DFT results

[DFT (r2SCAN)] As3 Ga1 In2 (space group I-4m2, tetragonal) (remark: doubtful: it includes the strain energy of another functional's geometry): E_form = -0.40 eV atom⁻¹
[DFT (r2SCAN)] Nb3Mo3Al2 (space group R32) (remark: doubtful: it includes the strain energy of another functional's geometry): E_form = -0.26 eV atom⁻¹
[SevenNet-0 (machine-learned potential)] MgSnO3 (space group I4/mcm): E_form = -1.78 eV atom⁻¹
[PBE+D3(BJ)] bismuth antimonide (space group R3m, rhombohedral): E_form = -0.01 eV atom⁻¹